crystal	functional	most stable charge with Fermi level in mid gap [e]
CH on Se's site in free-standing monolayer PdSe2 (pentagonal)	rev-vdW-DF2	-1
vanadium on In's site in free-standing monolayer InSe	r2SCAN+rVV10	0.00